crystal & symmetry & functional & result \\
\hline
intermetallic Sc5ZrCu4 & P4/mmm, tetragonal & DFT (r2SCAN) & calculated band gap E_g 0.00 eV \\
intermetallic LiNdSn2 & Cmcm, orthorhombic & DFT (r2SCAN) & Nd 5d PDOS per atom integrated over occupied states 2.2; centroid of the occupied Nd 5d PDOS (E_F = 0) -2.21 eV; Sn 5s PDOS per atom integrated over occupied states 1.4; centroid of the occupied Sn 5s PDOS (E_F = 0) -7.85 eV; Sn 5p PDOS per atom integrated over occupied states 3.0; centroid of the occupied Sn 5p PDOS (E_F = 0) -2.80 eV \\
MgZrO3 & R3c & r2SCAN shifted to the HSE06 gap & refractive index n (λ → ∞) 1.94; high-frequency dielectric constant 3.75; refractive index at 589 nm 1.97; long-wavelength Δn 0.053; birefringence value (Δn) at λ = 589 nm 0.057; Abbe number V_d 44 \\
HfCoPtZn & F-43m & DFT (r2SCAN) & atomic volume 15.1 Å³/atom \\
francium mercury chloride Fr3Hg2Cl7 & I4/mmm, tetragonal & r2SCAN+rVV10 & conduction-band density-of-states effective mass 0.51 m_e; effective conduction band density of states (300 K) 9e+18 cm⁻³; energy separation to the next conduction band 1.44 eV; hole mass 0.75 m_e; hole DOS effective mass 2.1 m_e; effective DOS N_v (T = 300 K) 7.5e+19 cm⁻³ \\
C2H3N5O2 & P21/c & r2SCAN+rVV10 & N 2p PDOS per atom integrated over occupied states 2.8; occupied N 2p band center relative to the valence band maximum -3.80 eV \\
barium iridium gallium phosphide BaIr2GaP & I4mm, tetragonal & DFT (r2SCAN) & nearest-neighbour Ir–P distance 2.31 Å; nearest-neighbour Ir–Ga distance 2.49 Å; nearest-neighbour Ba–P distance 3.41 Å \\
terbium ruthenium silicide Tb2Ru3Si5 & Ibam, orthorhombic & DFT (r2SCAN) & reflection dip wavelength λ_dip 410 nm; reflectance at the dip minimum 40 % \\
NbNiRuZn & F-43m & DFT (r2SCAN) & lightness (L*) 79; colour parameter a* 0.00; color parameter b* 0.00; C* (CIELAB color) 1 \\
Tl2MgGeSe4 & I-42m, tetragonal & r2SCAN+rVV10 & Tl-site V_zz -5.90 ×10²¹ V/m²; Tl quadrupolar asymmetry parameter η_Q 0.01; Mg-site V_zz -0.94 ×10²¹ V/m²; Mg quadrupolar asymmetry parameter η_Q 0.00; Mg quadrupolar coupling constant C_Q (absolute value) 4.54 MHz; highest ν_NQR(Mg) 1.36 MHz \\
C16H12K2O6 & P21/c, monoclinic & r2SCAN+rVV10 & ratio of bulk modulus to shear modulus 2.50; longitudinal sound velocity 4.71 km/s; transverse elastic wave velocity v_t 2.41 km/s; mean sound velocity v_m 2.70 km/s; Θ_D 367 K; κ_min 1.1 W/m-K \\
Ce4SbTe3 & I4/mmm, tetragonal & r2SCAN+rVV10 & Ce-projected spin moment magnitude from a calculation with spin-orbit coupling 1.11 Bohr magnetons; net spin magnetisation including spin-orbit coupling 4.81 μB per formula unit \\